Calculated properties

1. KRbH$_{2}$I$_{4}$ (I422): DFT-r2SCAN average volume per atom 37 A^3/atom